First-principles data

Zr2Rh2Au (P4/mbm), (100) surface, 7.3 Å film / PET-OMAD-S (machine-learned potential) (remark: doubtful: the cells may differ in a second way, such as a distortion that only some of them made, so their differences needn't come from the stated change) / surface energy 1.93 J m⁻²
(10-10) AgPt<sub>8</sub> surface (P-31m), 8.3 Å slab / r²SCAN+rVV10 (remark: doubtful: it includes the strain energy of another functional's geometry) / surface energy 2.50 J m⁻²
Zr3PtCu2Al3 (P-62m), (10-10) surface, 5.7 Å film / r2SCAN meta-GGA / surface energy 2.26 J m⁻²
CsAuF6 (R-3), (11-20) surface, 8.0 Å film / r²SCAN+SOC (remark: doubtful: it includes the strain energy of another functional's geometry) / surface energy 0.10 J m⁻²
(0001) PdCo<sub>3</sub> surface (P6<sub>3</sub>/mmc), 8.2 Å slab / PBEsol+SOC (remark: doubtful: it includes the strain energy of another functional's geometry) / surface energy 2.27 J m⁻²
(110) Ag<sub>8</sub>Ni surface (I4/mmm), 18.0 Å slab / EAM (force field) / surface energy 0.95 J m⁻²
(110) AlGaInP<sub>3</sub> surface (Cmc2<sub>1</sub>), 7.7 Å slab / PBEsol+D3(BJ) (remark: doubtful: it includes the strain energy of another functional's geometry) / surface energy 1.04 J m⁻²
Hf4Se (I-42d), (100) surface, 12.4 Å film / HSE06 hybrid DFT (remark: doubtful: it includes the strain energy of another functional's geometry) / surface energy 1.64 J m⁻²